First-principles data

According to RPBE//rev-vdW-DF2, the reaction HfCpCl2* → HfCl2* + (Cp)* on Hf/N-terminated HfN(100) (remark: a much lower path may exist; DFT didn't follow the whole path) has a transition-state energy relative to the adsorbed reactant of 1.44 eV.
At the GGA-PBEsol level, the band of the Hf-N stretch of N bonded to two C and Hf (mixed with the skeletal bend at N bonded to two C and Hf; symmetric N-C stretch of CH3 bonded to N; one mode per cell) at the reacting site before the step O-Hf(C5H5)(NMe2)(OH)* + H2O → O-Hf(C5H5)(OH)2* + HNMe2 (earlier: HfCp(NMe2)3 binds at O-H and loses NMe2 as HNMe2, then H2O replaces the grafted group's NMe2 with OH, releasing HNMe2) on hydroxylated α-cristobalite SiO2(101) (single silanols, 4.9 OH/nm²) (simulation cell of 1.6 nm²) (remark: not checked against measurements) shows an IR intensity per cell from the dynamic dipole normal to the surface of 7.8 km/mol.
At the rev-vdW-DF2 level, the reaction Ir(cyclo[CCHCHCHCH])* → Ir* + cyclo[CCHCHCHCH]* on Si-terminated IrSi(011) (axes b < a < c) precovered with 15.3 Si per nm² (A = 1.57 nm²) (remark: this method puts whole depositions too far uphill; an adsorbed state may be short-lived; the surface itself rearranges; the layer is metastable) shows a reaction energy at infinite separation of the adsorbed species of -0.43 eV.
At the RPBE//rev-vdW-DF2 level, the reaction Ru(acac)2* → Ru(CH3C(O)CHC(CH2)O)(acac)* + H* on Al/Ru-terminated RuAl(110) (acac: acetylacetonate) shows a transition-state energy relative to the adsorbed reactant of 0.25 eV.
According to r²SCAN+rVV10, the etch step (*Ge)2(*GeF)GeF + Cl(g) → (*Ge)2GeClF + *GeF• (Cl• breaking the Ge-Ge dimer bond) on (2×1)-reconstructed Ge(100) carrying one F on every dimer atom (cell area 1.28 nm²) has a length of the Ge–Cl bond formed in the reaction, in the product geometry of 2.16 Å.
According to r²SCAN, a Zn atom (bonded to 4 O; 3.82 Å from the defect) at interstitial H (charge -1; as H on metal; nearest metals Ga at 1.6 Å, Zn at 1.9 Å, Zn at 3.1 Å, In at 3.2 Å and In at 3.3 Å) in amorphous In-Ga-Zn-O (In:Ga:Zn = 2:1:3) (remark: such values missed their lab check; a learned potential made the glass; usually not the lowest form at this charge; includes a lasting rearrangement of the glass) has a C_Q(⁶⁷Zn) of 30.6 MHz and an asymmetry ηQ of the quadrupole coupling tensor of 0.44.
At the HISS level, interstitial H in the SiO2/Si(111) interface region (depth 0.1 Å in amorphous SiO2 measured from interface 1, 2 Si bonds in the +1 charge state, 1 Si bonds in the -1 charge state, EF at VBM(Si), chemical potential from isolated H2) (remark: one site in one model; its rebonding leaves an atom further out short of a bond; not checked against measurements) shows a defect formation energy E_f for q = -1 of 1.84 eV.
According to r²SCAN+rVV10 on rev-vdW-DF2 geometries, an ordered monolayer of the silanetriol C18H40O3Si (O-H* + R-Si(OH)3 → O-Si(OH)2R* + H2O, R = octadecyl) on hydroxylated monoclinic HfO2(-111) with 2.3 terminal and 2.3 bridging OH per nm² (surface density 4.58 molecules per nm², 2 in each cell) (remark: this kind of calculation missed its lab check; such changes were mostly too negative; the silanes aren't cross-linked) has a ΔΦ (vacuum level shift, no band bending) of 0.01 eV.
At the r²SCAN+rVV10 on rev-vdW-DF2 geometries level, an ordered monolayer of the carboxylic acid C13H10O2 (R-COOH → RCOO* + ½ H2, R = biphenyl-4-yl) on (111) face of bare iridium (surface density 3.93 molecules per nm², 2 in each cell) (remark: this kind of calculation missed its lab check; such changes were mostly too negative) shows a ΔΦ of -2.24 eV.
According to transition-state theory on rev-vdW-DF2//r²SCAN+rVV10, the reaction Te(C2H5)2(g) → TeC2H5* + C2H5* (dissociative adsorption; TeC2H5 goes to the Ga atom and C2H5 to the As atom) at two bonded surface atoms (bare Ga and bare As) on clean GaAs(110) (1.35 nm² cell) (remark: r2SCAN+rVV10 missed its lab check on barriers) has a common logarithm of the rate constant in s⁻¹ for the adsorbed reactant to cross the barrier at 400 °C of 1.0, a common logarithm of the rate constant in s⁻¹ for the adsorbed reactant to cross the barrier at 550 °C of 3.3 and a common logarithm of the rate constant in s⁻¹ for the adsorbed reactant to cross the barrier at 700 °C of 4.9.
According to RPBE on r²SCAN geometries, iron incorporated on the tantalum sublattice (Fe(Ta)) in Ta4N3 (space group I4/mmm, No. 139) (vacancy-ordered rock-salt structure, lowest-energy inequivalent site) (remark: not checked against measurements) has a heat of solution of iron (references: bulk Fe and bulk Ta) of 1.34 eV.
According to HSE06 on r²SCAN+rVV10 geometries, wurtzite GaN with Ca on 12.5% of the cation sites and Ge on 12.5% of the cation sites (stress-free, one quasi-random Ga36Ca6Ge6N48 cell, lowest unconstrained path found for polarization reversal in 48 formula units) (remark: not checked against measurements) has a polarisation switching barrier of 75.9 meV per formula unit.
According to HSE06 on r²SCAN geometries, S-doped AlAs (F-43m, 3.4×10²⁰ cm⁻³, 1.56% of As sites substituted) (periodically doped with neutral impurities, r2SCAN cell parameters from before doping, excluding SOC) (remark: not checked against measurements) has a dopant-induced VB edge shift (host-core reference) of -0.022 eV, an unfolded spectral weight of the valence band maximum of 97 %, a percentage contribution of sulfur to the valence band maximum (VBM) of 0.3 %, a ΔE_CBM (doped minus undoped, host cores aligned) of -0.046 eV, a retained spectral weight at the conduction band minimum (CBM) of 98 % and an atom-projected weight of S at the conduction band edge EC of 2.1 %.
According to r²SCAN, Na-doped CdTe (F-43m, 4.5×10²⁰ cm⁻³, 3.12% of Cd sites substituted) (neutral dopant in a periodic supercell, lattice parameters fixed at undoped r2SCAN+rVV10 values, -43m site symmetry) (remark: not checked against measurements) has an average Na nearest-neighbor distance of 2.927 Å, an off-site displacement of the sodium atom of 0.00 Å and a mean nearest-neighbour distance at the substitution site in the pristine host of 2.822 Å.
According to r²SCAN, an O atom (bonded to 1 In and 2 Zn; to 1 In and 3 Zn without the defect; 1.52 Å from the defect) at interstitial H (charge +1; as a hydroxyl; nearest metals Zn at 2.4 Å, Zn at 2.4 Å, Zn at 2.5 Å, In at 2.7 Å and Zn at 2.8 Å) in amorphous In-Ga-Zn oxide (In:Ga:Zn = 1:1:2) (remark: not checked against measurements; a learned potential made the glass; includes a lasting rearrangement of the glass; without the cell's charged background, about 0.2 eV higher per unit of positive charge; with the core hole its sign may differ) has an initial-state chemical shift of the O 1s binding energy from its mean in the defect-free film of -0.20 eV and an O 1s binding energy shift without final-state effects, relative to the same atom in the absence of the defect of -0.20 eV.
According to r²SCAN, interstitially incorporated Zn in amorphous TiSi (relaxed from the largest voids, site-averaged) (remark: a learned potential made the glass) has an electrons lost by Zn at its resting site (Bader analysis) of -0.44 e, a volume of the Bader basin of Zn at its resting site of 14.6 Å³, a magnetic moment of Zn at its equilibrium site of 0 μ_B and a shortest Zn–X distance (X = any atom), relaxed geometry of 2.32 Å.